DFT-r2SCAN predicts that the Mg-Ta-Os compound MgTaOs2 (Fm-3m, #225) has an enthalpy of formation of -0.23 eV/atom.